DFT results

Calculations on the cathodic half-reaction [GeF₂(OH)₄]²⁻ + 2 H⁺ + 2 e⁻ → [GeOF₂]²⁻ + 3 H₂O in aqueous medium with r2SCAN-D4/SMD//B3LYP-D4 with 12 explicit outer waters (remark: the method's mean absolute error on like measurements is 0.30 V) yield a standard reduction potential vs SHE of -0.43 V. Calculations on the aqueous half-reaction [Ru(NH3)4(H2O)2]⁴⁺ + e⁻ ⇌ [Ru(NH3)4(H2O)2]³⁺ with LC-ωPBE-D3(BJ)/SMD//B3LYP-D4 with no outer waters and a literature proton hydration energy (remark: the same calculation in ωB97M-V/SMD missed its lab check; the method's mean absolute error on like measurements is 0.44 V) yield a standard reduction potential vs SHE of 2.72 V. Calculations on the aqueous half-reaction [CeF₃(H₂O)₅]⁺ + e⁻ → [CeF₃(H₂O)₄] + H₂O with ωB97M-V/C-PCM//B3LYP-D4 with no outer waters and a literature proton hydration energy (remark: the same calculation in ωB97M-V/SMD missed its lab check) yield a standard reduction potential vs SHE of 1.14 V. With ωB97M-V/C-PCM//B3LYP-D4 with no outer waters, we obtain for the aqueous half-reaction [VOF(OH)2] + 2 H2O + H⁺ + e⁻ ⇌ [VOF(OH)(H2O)3] (remark: the same calculation in ωB97M-V/SMD missed its lab check) a standard reduction potential vs SHE of 0.59 V. With ωB97M-V/C-PCM//B3LYP-D4 with no outer waters and a literature proton hydration energy, we obtain for the aqueous half-reaction [Cu(C2H3O2)3(H2O)2]⁻ + e⁻ ⇌ [Cu(C2H3O2)3]²⁻ + 2 H2O (ligand, in any protonation state: acetate) (remark: the same calculation in ωB97M-V/SMD missed its lab check) a standard reduction potential vs SHE of -0.42 V. With ωB97M-V/SMD//B3LYP-D4 with no outer waters, we obtain for the cathodic half-reaction [PtCl(OH)₅]²⁻ + 2 H⁺ + 2 e⁻ → [PtCl(OH)₃]²⁻ + 2 H₂O in aqueous medium (remark: this method missed its lab check; the method's mean absolute error on like measurements is 0.49 V) a standard reduction potential vs SHE of 0.95 V.